Simulation summary

crystal	symmetry	theory	mean As-site bond distance (CN = 4) [angstrom]
monoclinic AlGa₂InN₂As₂	Pm, #6	r2SCAN meta-GGA	2.430
monoclinic Al₃In₃P₅As	Cm, #8	HSE06 hybrid DFT	2.497
Ga3Al2N4As	Cm	r2SCAN meta-GGA	2.323
InGa2AlAs4	Cm	r2SCAN meta-GGA	2.504